First-principles data

Task: estimate the r²SCAN+rVV10 with HSE06 band edges result for 1L-WSe<sub>2</sub> on a Ti<sub>2</sub>CCl<sub>2</sub> electrode (remark: this method failed a lab check: a barrier's change between two contacts, against spectra).
Answer: Schottky barrier Φ<sub>n</sub> 1.23 eV and Schottky barrier Φ<sub>p</sub> 0.524 eV

Task: estimate the r²SCAN+rVV10 with HSE06 band edges result for a P6/mmm YCu5 (0001) contact to R-3 BaSnF6 (11-20) (remark: this method failed a lab check: a barrier's change between two metals on one substrate).
Answer: Schottky barrier Φ<sub>n</sub> 0.433 eV and Schottky barrier Φ<sub>p</sub> 7.32 eV

Task: estimate the r²SCAN+rVV10 with HSE06 band edges result for Ag (110)/AlF<sub>3</sub> (11-20), fit 2 (remark: this method failed a lab check: a barrier's change between two metals on one substrate).
Answer: Schottky barrier Φ<sub>n</sub> 1.11 eV and Schottky barrier Φ<sub>p</sub> 9.64 eV

Task: estimate the r²SCAN+rVV10 with HSE06 band edges result for ZrSi (010)/cubic GeTe (100) (remark: this method failed a lab check: a barrier's change between two metals on one substrate).
Answer: Schottky barrier Φ<sub>n</sub> 0.414 eV and Schottky barrier Φ<sub>p</sub> -0.132 eV